{"formula": "(110) L21 AgAuZn₂ surface", "case": "8.8 Å thick film", "xc": "GGA-PBEsol", "mean nearest-neighbour distance [Å]": 2.661, "film thickness t from the outermost nuclear positions [Å]": 6.905, "shortest nearest-neighbor distance [Å]": 2.621}
{"formula": "Al₂Si₂Sr", "case": "slab model of the (112̄0) surface, approximately 8 Å thick, indexed in the ordered unit cell, with Y on the outermost Sr sites", "xc": "GGA-PBEsol", "mean nearest-neighbour distance [Å]": 2.596, "thickness d from the bottommost to the topmost atom [Å]": 6.541, "minimum distance d_min from a substitution site to any atom in the rest of the slab [Å]": 2.843}
{"formula": "baddeleyite (zirconium(IV) oxide)", "case": "(001) face, 10.4 Å thick film", "xc": "GGA-PBEsol", "mean nearest-neighbour distance [Å]": 2.016, "film thickness t from the outermost nuclear positions [Å]": 9.959, "shortest nearest-neighbor distance [Å]": 1.964}
{"formula": "(101̄0) Co₂Rh surface", "sg": "P3̄m1, No. 164", "case": "6.8 Å thick film", "xc": "GGA-PBE", "mean nearest-neighbour distance [Å]": 2.438, "film thickness t from the outermost nuclear positions [Å]": 5.517, "shortest nearest-neighbor distance [Å]": 2.344}
{"formula": "rutile VO2", "sg": "P42/mnm", "case": "(100) surface, 11.3 Å film", "xc": "GGA-PBEsol", "mean nearest-neighbour distance [Å]": 1.839, "film thickness t from the outermost nuclear positions [Å]": 11.01, "shortest nearest-neighbor distance [Å]": 1.738}
{"formula": "(010) InSn surface", "sg": "C2/m, No. 12", "case": "6.8 Å thick film", "xc": "GGA-PBEsol", "mean nearest-neighbour distance [Å]": 3.112, "film thickness t from the outermost nuclear positions [Å]": 4.661, "shortest nearest-neighbor distance [Å]": 3.058}